Simulation summary

Within r2SCAN on HSE06 geometries, Rh in an interstitial position in 4H-SiC [P63mc, #186] (4H polytype, charge 0, spin 1/2, about C1 symmetry, nucleus: C with 4 Si at 1.81 to 2.03 Å and 1 Rh at 2.18 Å, 3.34 Å from the atom with the most spin) is found to have a local spin population from Voronoi analysis of 0.036 electrons.

A Ba–Zr defect pair (Ba(Hf)–Zr(Hf)) in baddeleyite-type HfO2 (charge -1, spin 1/2, about C1 symmetry, nucleus: Hf with 7 O at 1.98 to 2.31 Å, 2.29 Å from the atom with the most spin) was studied in r2SCAN on HSE06 geometries (remark: this charge is never the stable one), where its local spin population from Voronoi analysis equals -0.011 electrons.

A Co-for-La substitution in A-La2O3 (charge -1, spin 3/2, about C3v symmetry, nucleus: La with 7 O at 2.37 to 2.84 Å, 3.92 Å from the atom with the most spin, mean of 6 alike) was studied in r2SCAN on HSE06 geometries, where its local spin population from Voronoi analysis equals 0.004 electrons.

A Nb–Zn defect pair (Nb(Sn)–Zn(Sn)) in cassiterite (SnO2) (charge +1, spin 1, about C1 symmetry, nucleus: Sn with 6 O at 2.02 to 2.20 Å, 4.93 Å from the atom with the most spin) was studied in r2SCAN on HSE06 geometries, where its local spin population from Voronoi analysis equals -0.007 electrons.

A Si–Si defect pair (Si(Hf)–Si(Hf)) in hafnium zirconium oxide HfZrO4 [Pc, #7] (polar orthorhombic phase, Hf and Zr in alternate (001) planes, charge -1, spin 1/2, about C1 symmetry, nucleus: Si with 4 O at 1.66 to 1.70 Å, part of the defect, 3.55 Å from the atom with the most spin) was studied in PBEsol on HSE06 geometries (remark: this charge is never the stable one), where its local spin population from Voronoi analysis equals 0.001 electrons.

A F–F defect pair (F(O)–F(O)) in zircon-type ZrSiO4 (charge +1, spin 1/2, about C2 symmetry, nucleus: Si with 4 O at 1.61 to 1.63 Å, 3.6 Å from the atom with the most spin, mean of 2 alike) was studied in r2SCAN on HSE06 geometries (remark: this charge is never the stable one), where its local spin population from Voronoi analysis equals 0.006 electrons.

Sn on Al's site in wurtzite AlN [P63mc] (charge 0, spin 1/2, about Cs symmetry, nucleus: Sn with 4 N at 2.10 to 2.16 Å, part of the defect and with the most spin) was studied in r2SCAN on HSE06 geometries (remark: this charge is never the stable one), where its local spin population from Voronoi analysis equals 0.261 electrons.

Within HSE06, Fe on Ga's site next to Sn on Ga's site in beta-Ga2O3 [C2/m] (charge +1, spin 5/2, on the Ga site with 6 O at a mean 2.00 Å and the Ga site with 6 O at a mean 2.00 Å, about C1 symmetry, nucleus: Fe with 6 O at 1.93 to 2.18 Å, part of the defect and with the most spin) is found to have a local spin population from Voronoi analysis of 4.303 electrons, a s contribution to the site's PAW-sphere spin magnetisation of 0.013 electrons, a site-projected net spin of p character (PAW sphere) of 0.024 electrons and an integrated d spin density inside the atomic PAW sphere of 4.226 electrons.

A Te–Zn defect pair (Te(Si)–Zn(Si)) in diamond cubic Si [Fd-3m, #227] (charge +1, spin 1/2, about Cs symmetry, nucleus: Si with 1 Zn at 2.32 Å and 3 Si at 2.34 Å, 4.04 Å from the atom with the most spin) was studied in r2SCAN on HSE06 geometries (remark: probably depends on the cell's size), where its local spin population from Voronoi analysis equals 0.006 electrons.

Within HSE06, a Cl–Ge defect pair (Cl(O)–Ge(Al)) in corundum (Al2O3) (charge -1, spin 1/2, about C1 symmetry, nucleus: Cl with 3 Al at 2.12 to 2.22 Å and 1 Ge at 2.65 Å, part of the defect, 2.65 Å from the atom with the most spin) is found to have a local spin population from Voronoi analysis of 0.060 electrons, a s contribution to the site's PAW-sphere spin magnetisation of 0.004 electrons, a site-projected net spin of p character (PAW sphere) of 0.014 electrons and an integrated d spin density inside the atomic PAW sphere of 0.016 electrons.

A C–P defect pair (C(P)–P(In)) in zincblende InP [F-43m, #216] (charge 0, spin 1/2, about Cs symmetry, nucleus: P with 1 C at 1.79 Å and 2 P at 2.37 to 2.38 Å, part of the defect, 2.6 Å from the atom with the most spin) was studied in HSE06, where its local spin population from Voronoi analysis equals 0.164 electrons, its s contribution to the site's PAW-sphere spin magnetisation equals 0.103 electrons, its site-projected net spin of p character (PAW sphere) equals 0.054 electrons and its integrated d spin density inside the atomic PAW sphere equals 0.003 electrons.

A Te–vacancy defect pair (Te(As)–V(Ga)) in ZB GaAs (charge -1, spin 1/2, about Cs symmetry, nucleus: Te with 3 Ga at 2.63 to 2.65 Å, part of the defect, 3.71 Å from the atom with the most spin) was studied in r2SCAN on HSE06 geometries (remark: sensitive to the k-mesh), where its local spin population from Voronoi analysis equals 0.008 electrons.

A Hf–Hf defect pair (Hf(Si)–Hf(Si)) in alpha-quartz SiO2 (charge +1, spin 1/2, about C1 symmetry, nucleus: Si with 4 O at 1.61 Å, 4.22 Å from the atom with the most spin) was studied in DD-PBE0 on HSE06 geometries, where its local spin population from Voronoi analysis equals 0.000 electrons.

Co on Ti's site in anatase TiO2 [I41/amd] (charge -2, spin 3/2, about C2 symmetry, nucleus: Co with 6 O at 2.02 to 2.13 Å, part of the defect and with the most spin) was studied in DD-PBE0 on HSE06 geometries, where its local spin population from Voronoi analysis equals 2.685 electrons.

Within r2SCAN on HSE06 geometries, Ru on Ge's site in diamond-cubic Ge [Fd-3m] (at the measured lattice, charge -1, spin 1/2, about C3v symmetry, nucleus: Ru with 4 Ge at 2.34 to 2.37 Å, part of the defect and with the most spin) (remark: sensitive to the k-mesh) is found to have a local spin population from Voronoi analysis of 0.350 electrons.

Ni on Si's site in Si2N2O [Cmc21] (charge -1, spin 3/2, about C1 symmetry, nucleus: Ni with 1 O at 1.78 Å and 3 N at 1.87 to 1.88 Å, part of the defect and with the most spin) was studied in PBEsol on HSE06 geometries, where its local spin population from Voronoi analysis equals 1.803 electrons.

Within HSE06, Ga on Si's site next to a vacancy of Si in zinc-blende SiGe [F-43m] (an ordered alloy, charge 0, spin 1/2, about C1 symmetry, nucleus: Si with 4 Ge at 2.39 to 2.41 Å, 2.4 Å from the atom with the most spin) is found to have a local spin population from Voronoi analysis of 0.045 electrons, a s contribution to the site's PAW-sphere spin magnetisation of 0.001 electrons, a site-projected net spin of p character (PAW sphere) of 0.010 electrons and an integrated d spin density inside the atomic PAW sphere of 0.004 electrons.

A Fe–N defect pair (Fe(Ga)–N(i)) in wurtzite GaN [P63mc, #186] (charge +1, spin 5/2, about C1 symmetry, nucleus: Fe with 5 N at 1.90 to 2.03 Å, part of the defect and with the most spin) was studied in DD-PBE0 on HSE06 geometries (remark: a state with opposed spins is lower; not HSE06's ground state), where its local spin population from Voronoi analysis equals 3.623 electrons.